C2Hf3N5Zr4 [No. 107], O_N (next to 1 Hf and 5 Zr), 20% O | GGA-PBEsol | density of states N(E) averaged over approximately EF ± 0.4 eV: 0.295 states/eV per atom
MnNiP [No. 189], P_Mn^0, 27-atom cell | GGA-PBE | density of states N(E) averaged over approximately EF ± 0.4 eV: 0.655 states/eV per atom | spin polarization around the Fermi energy: -27.30 % | net μ_spin per cell: 17.11 Bohr magnetons | maximum site-projected spin moment: 2.254 Bohr magnetons
ordered Sn0.25Si0.25Ge0.5 [No. 160], In_Si, 1 in 7 | LDA (remark: doubtful) | density of states N(E) averaged over approximately EF ± 0.4 eV: 0.129 states/eV per atom
Rh2Sn [Pnma], In substituting for Sn, 12.5% In | r²SCAN | density of states N(E) averaged over approximately EF ± 0.4 eV: 0.686 states/eV per atom
Ti6CN5 [P-1], neutral Ti vacancy (next to 2 C and 4 N), 24-atom cell | r²SCAN | density of states N(E) averaged over approximately EF ± 0.4 eV: 0.315 states/eV per atom
NbRu4TaTi2 [No. 166], Ru_Ta^0, 32-atom cell | GGA-PBEsol | density of states N(E) averaged over approximately EF ± 0.4 eV: 0.797 states/eV per atom
delafossite CoO2Pt, under -2.25% of biaxial strain in the (0001) plane (on the ordered crystal's own axes) | SCAN | density of states N(E) averaged over approximately EF ± 0.4 eV: 0.198 states/eV per atom
IrPtSi2 [No. 26] | GGA-PBEsol | density of states N(E) averaged over approximately EF ± 0.4 eV: 0.172 states/eV per atom
β-tin Si(001) surface [No. 141], 5.3 Å film | r²SCAN | density of states N(E) averaged over approximately EF ± 0.4 eV: 0.354 states/eV per atom
CNb [No. 139], N_C, under +1.6% of biaxial strain in the (001) plane, 1 in 16 | BLYP | density of states N(E) averaged over approximately EF ± 0.4 eV: 0.385 states/eV per atom
CInNb2 MAX phase [No. 194], Mo_Nb, 1 in 16 | r2SCAN+SOC | density of states N(E) averaged over approximately EF ± 0.4 eV: 0.435 states/eV per atom
MoS3SeTa [No. 156] | optB88-vdW | density of states N(E) averaged over approximately EF ± 0.4 eV: 0.340 states/eV per atom